Simulation summary

| Compound | Symmetry | Case | Functional | Density of states N(E) averaged over approximately EF ± 0.4 eV [states/eV per atom] | Largest single-site spin moment (m_max) [μB] |
|---|---|---|---|---|---|
| FeNbAs2Cl2 | P-6m2, No. 187 | ferromagnetic (10-10) sheets with alternating magnetization | PBEsol | 0.512 | 1.125 |